Simulation summary

| crystal | system | functional | remark | result |
|---|---|---|---|---|
| amorphous In-Ga-Zn oxide (In:Ga:Zn = 10:1:1) | defect-free, quenched sample 5 | HSE06 ΔSCF on r2SCAN geometries | such values missed their lab check; a learned potential made the glass | change in the mean binding-energy difference O 1s less In 3d (relative to crystalline In2O3) -0.14 eV; change in the mean binding-energy difference O 1s less Ga 2p (relative to crystalline β-Ga2O3) -0.52 eV; change in the mean binding-energy difference O 1s less Zn 2p (relative to crystalline ZnO) -0.40 eV |
| a-InGaZnO$_{4}$ cooled at a rate of 3 × 10¹² K/s | no defects introduced | LAK ΔSCF on r2SCAN geometries | such values missed their lab check; a learned potential made the glass | change in the mean binding-energy difference O 1s less In 3d (relative to crystalline In2O3, highest of 8 quenched samples) 0.20 eV; scatter (1σ) of the change in the mean binding-energy difference O 1s less In 3d (over 8 quenched samples) 0.07 eV; change in the mean binding-energy difference O 1s less Zn 2p (relative to crystalline ZnO, mean over 8 quenched samples) -0.32 eV; change in the mean binding-energy difference O 1s less Zn 2p (relative to crystalline ZnO, lowest of 8 quenched samples) -0.45 eV; change in the mean binding-energy difference O 1s less Zn 2p (relative to crystalline ZnO, highest of 8 quenched samples) -0.13 eV; scatter (1σ) of the change in the mean binding-energy difference O 1s less Zn 2p (over 8 quenched samples) 0.1 eV |
| amorphous 1:1:4 indium-gallium-zinc oxide | pristine structure from quench run 5 | LAK ΔSCF on r2SCAN geometries | such values missed their lab check; a learned potential made the glass | change in the mean binding-energy difference O 1s less In 3d (relative to crystalline In2O3) 0.16 eV; change in the mean binding-energy difference O 1s less Ga 2p (relative to crystalline β-Ga2O3) -0.11 eV; change in the mean binding-energy difference O 1s less Zn 2p (relative to crystalline ZnO) -0.28 eV |
| amorphous In-Zn oxide (In:Zn = 1:1) | defect-free, quenched sample 6 | LAK ΔSCF on r2SCAN geometries | such values missed their lab check; a learned potential made the glass | change in the mean binding-energy difference O 1s less In 3d (relative to crystalline In2O3) -0.08 eV; change in the mean binding-energy difference O 1s less Zn 2p (relative to crystalline ZnO) -0.59 eV |
| amorphous In-Zn oxide (In:Zn = 1:5) | defect-free, quenched sample 4 | LAK ΔSCF on r2SCAN geometries | such values missed their lab check; a learned potential made the glass | change in the mean binding-energy difference O 1s less In 3d (relative to crystalline In2O3) -0.13 eV; change in the mean binding-energy difference O 1s less Zn 2p (relative to crystalline ZnO) -0.41 eV |
| amorphous In-Zn oxide (In:Zn = 1:2) | defect-free, quenched sample 5 | LAK ΔSCF on r2SCAN geometries | such values missed their lab check; a learned potential made the glass | change in the mean binding-energy difference O 1s less In 3d (relative to crystalline In2O3) -0.05 eV; change in the mean binding-energy difference O 1s less Zn 2p (relative to crystalline ZnO) -0.55 eV |